Formula & Case & Method & new Si–H bond length in the product [Å] \\
\hline
mono-H-terminated Si(100)-(2×1) (one H bonded to each dimer atom) & etch step (*Ge)(*Si)(*SiH)SiH + H(g) → (*Ge)(*SiH)SiH2 + *Si• (H• breaking the Si-Si back bond; Ge in place of one of the site's Si neighbours), 1.18 nm² slab cell & r²SCAN+rVV10 & 1.50 \\